Task: estimate the PBEsol result for Na3Fr2BrCl4 in Cm, No. 8.
Answer: bulk elastic modulus 18 GPa